Calculated properties

compound  system  method  remark  estimated final outward KE of escaped H2O following a recoil of 4.315 eV [eV]
initially bare amorphous HfO2, then modified (added HBr: 5.0 per nm²)  recoil ejection of H2O from the surface, kick along the outward normal to the group H2O as a whole, which has 1 O-Hf bond to the surface and whose O lies 3.60 Å below the highest atom, 1.19 nm² cell at 0 K  r2SCAN molecular dynamics  not checked against measurements; a learned potential made the glass  0.17